amorphous phase of InGaZnO$_{4}$ (3 K/ps quench), Ga atom (with a share of the trapped electrons; neighbours O at 1.89, 1.91 and 1.95 Å; nearest metal Ga at 2.57 Å; 1.49 Å from the defect) at an O vacancy (charge 0; the missing O was bonded to 1 In and 2 Ga; nearest metals Ga at 1.5 Å, Ga at 1.7 Å, In at 2.4 Å, In at 3.2 Å and Ga at 3.6 Å) by HSE06 ΔSCF on r2SCAN geometries (remark: not checked against measurements; a learned potential made the glass) → core-level Ga 2p binding-energy shift (relative to its element's mean in the defect-free film) 0.09 eV